Simulation summary

tetragonal Ge4 La2 Pt3 Rh1 in #115 by PET-OMAD-S (machine-learned potential) => bulk modulus 134 GPa
trigonal Mg2 O8 Sb2 Sr1 in #147 by PBEsol => bulk modulus 69 GPa
Cs2Cu2HfSe4 in C2 by MACE-MPA-0+D3(BJ) (machine-learned potential) => bulk modulus 26 GPa
trigonal Au2 Pd7 in #162 by SevenNet-l3i5 (machine-learned potential) => bulk modulus 160 GPa